First-principles data

## C28H26O4N8S14 in P-1, (001) surface
r²SCAN+rVV10 results
surface formation energy: 0.17 J/m2

## C38-type manganese aluminum germanide, (111) face
DFT (PBEsol) results
surface formation energy: 1.37 J/m2

## ScMnSi in P-62m, (21-30) surface
r2SCAN meta-GGA results
surface formation energy: 1.82 J/m2

## V6Fe12Ga5Ge in Pmmm, (100) surface
r2SCAN meta-GGA results
surface formation energy: 2.15 J/m2

## U₂Os₃Si in P6₃/mmc, #194, (11-22) face
r2SCAN meta-GGA results
surface formation energy: 2.13 J/m2

## Zn₂AuInO₄ in R-3m, #166, (11-23) face
r2SCAN meta-GGA results
surface formation energy: 1.16 J/m2

## alpha-PbO2-type GeO2 in Pbcn, (110) surface
r2SCAN meta-GGA results
surface formation energy: 1.44 J/m2

## La₂Re₃O₉ in P-3c1, #165, (10-12) face
r2SCAN meta-GGA results
surface formation energy: 1.24 J/m2

## MnGeTe₃ in R-3, #148, (0001) face
r2SCAN meta-GGA results
surface formation energy: 0.05 J/m2

## Mo₅B₃ in I4/mcm, #140, (001) face
r2SCAN meta-GGA results
surface formation energy: 3.03 J/m2

## Cs₃Sb₂Br₆Cl₃ in P-3m1, #164, (01-11) face
r²SCAN+rVV10 results
surface formation energy: 0.19 J/m2

## L10 NiPd, (110) face
DFT (PBEsol) results
surface formation energy: 2.11 J/m2

## Fe₄GeO₈ in R3m, #160, (02-21) face
r2SCAN meta-GGA results
surface formation energy: 1.15 J/m2

## ScMgPS in Pnma, #62, (001) face
r²SCAN+rVV10 results
surface formation energy: 1.00 J/m2

## L21 Co₂CrGe, (331) face
r²SCAN+rVV10 results
surface formation energy: 2.72 J/m2

## Ta2Nb6Ge in R-3, (10-10) surface
r2SCAN meta-GGA results
surface formation energy: 2.22 J/m2